Formula  Symmetry  Functional  Mean density of states in a window of roughly ±0.2 eV centred on E$_F$ [states/eV per atom]
TiNbAl6  C2/m  WC  0.335
InAu$_4$Y  Cmmm  optB86b-vdW  0.343